1. P substituting for one Ir atom at a depth of 2.2 Å in Ir(111): BEEF-vdW on rescaled rev-vdW-DF2 geometries (remark: the same calculation in rev-vdW-DF2 missed its lab check on pure metals) substitution energy (P taken from gaseous PH3 minus 3/2 H2, Ir returned to solid Ir) 0.60 eV, segregation energy (from the like site 4.4 Å deep, negative if this site is favored) -0.52 eV
2. Ir_Pd in a-Pd<sub>78</sub>Cu<sub>6</sub>Si<sub>16</sub>, mean over sites: RPBE on r2SCAN geometries (remark: not checked against measurements; a learned potential made the glass) substitution energy (against bulk Ir and bulk Pd) 0.82 eV